- Fe9Al15O32 in C2: r2SCAN+U shifted to the HSE06 gap computed absorption edge offset above Eg 1.37 eV, direct optical absorption onset E_onset at 10 μm⁻¹ 5.70 eV, coefficient of direct absorption for 589 nm light 0.060 per μm, ideal solar cell efficiency for a 0.5 μm thick absorber with direct absorption only 4.4 %
- Fr2MoOCl5 in I4mm: r2SCAN+U+rVV10 average net Bader charge per Fr atom 0.90 e, average net Bader charge per Mo atom 2.29 e, average net Bader charge per O atom -0.81 e, average net Bader charge per Cl atom -0.66 e